First-principles data

## rhombohedral Pb4SeS3 (space group R-3m, no. 166)
HSE06 results
calculated bandgap energy: 0.8 eV

## orthorhombic AlPSe2S2 (space group P222, no. 16)
HSE06 results
calculated bandgap energy: 2.5 eV

## wurtzite-derived beryllium silicon nitride
TASK results
calculated bandgap energy: 6.6 eV

## rhombohedral strontium cyanate (space group R3c, no. 161)
HSE06 results
calculated bandgap energy: 5.4 eV

## RbScO2 (space group P63/mmc)
GW (G₀W₀@r²SCAN) results
calculated bandgap energy: 6.0 eV

## pyrochlore Dy2Pt2O7
HSE06 results
remark: 4f levels left out
calculated bandgap energy: 3.1 eV

## orthorhombic CsIOF4 (space group Pnma, no. 62)
DD-r²SCANH with spin-orbit coupling results
calculated bandgap energy: 9.2 eV

## ZrSiO4 (space group I41/amd)
an optimally tuned hybrid with spin-orbit coupling results
calculated bandgap energy: 7.6 eV
expt.: band gap 6.5 eV (body-centred tetragonal, approximate experimental value)

## orthorhombic PbGa2O4 (space group Ama2, no. 40)
HSE06 results
calculated bandgap energy: 4.8 eV

## cubic Hg3CdTe4 (space group P-43m, no. 215)
r²SCAN+rVV10 results
calculated bandgap energy: 0.0 eV

## Sc2Ti3Ge4 (space group P21/c)
r2SCAN results
calculated bandgap energy: 0.0 eV

## CsKAg2Te2 (space group P-3m1)
DD-r²SCANH with spin-orbit coupling results
calculated bandgap energy: 1.6 eV

## Ag2MgMnO4 (space group P2/c)
HSE06 results
calculated bandgap energy: 2.2 eV

## β-hafnium molybdate (space group C2/c, no. 15)
DD-RSH-CAM with spin-orbit coupling results
calculated bandgap energy: 5.5 eV

## rhombohedral Ni3AlO6 (space group R3, no. 146)
r2SCAN results
calculated bandgap energy: 0.0 eV

## TlP5 (space group Pmc21)
r2SCAN results
calculated bandgap energy: 1.4 eV

## Cu3Au-type HfRh3
r2SCAN results
calculated bandgap energy: 0.0 eV
expt.: band gap 0 eV (Cu3Au type, a metal, no gap)

## orthorhombic barium manganate (space group Pnma, no. 62)
HSE06 results
calculated bandgap energy: 1.8 eV

## rhombohedral Ca2Hf7O16 (space group R-3, no. 148)
HSE06 with spin-orbit coupling results
calculated bandgap energy: 6.0 eV

## hexagonal Lu2Se (space group P6_3/mmc, no. 194)
optB86b-vdW results
calculated bandgap energy: 0.0 eV

## monoclinic Cs2ThTe3 (space group C2/m, no. 12)
HSE06 results
calculated bandgap energy: 2.7 eV

## HfZrO4 (space group P21/c)
DD-RSH-CAM with spin-orbit coupling results
calculated bandgap energy: 6.5 eV

## GdSnTe (space group P4/nmm)
HSE06 results
calculated bandgap energy: 0.0 eV

## tetragonal CuBe2GaS4 (space group I-42m, no. 121)
HSE06 results
calculated bandgap energy: 3.4 eV

## cubic SnSi7 (space group P-43m, no. 215)
HSE06 results
calculated bandgap energy: 0.7 eV

## pseudowollastonite-type BaGeO3 (space group C2/c)
HSE06 results
calculated bandgap energy: 5.4 eV

## cubic PbPtSe (space group P2_13, no. 198)
vdW-DF3-opt2 results
calculated bandgap energy: 0.0 eV

## orthorhombic SrGaH5 (space group Pnma, no. 62)
HSE06 results
calculated bandgap energy: 4.6 eV

## spinel hafnium(IV) nitride
DD-r²SCANH with spin-orbit coupling results
calculated bandgap energy: 2.1 eV
expt.: Hf3N4 (cubic (c-Hf3N4), I-43d): band gap 1.8 eV

## hexagonal CsLuS2 (space group P6_3/mmc, no. 194)
r2SCAN results
calculated bandgap energy: 2.5 eV

## tetragonal Nb2OsH2 (space group I4/mmm, no. 139)
HSE06 results
calculated bandgap energy: 0.0 eV

## Ca2Ge3O8 (space group C2/m)
HSE06 results
calculated bandgap energy: 5.1 eV